Simulation summary

compound  system  method  remark  segregation energy, E_seg = E(segregated) − E(most stable site in bulk Ir) [eV]
O interstitial at the asymmetric Σ27 (1 -4 1)/(-11 -4 5) grain boundary in fcc Ir (35.4° misorientation)  number 2 of 123 candidate sites, most stable first, ranked by a machine-learned force field, solute areal density 1.06 nm⁻²  DFT (PBEsol)  not checked against measurements; the solute changed the boundary's structure  -2.73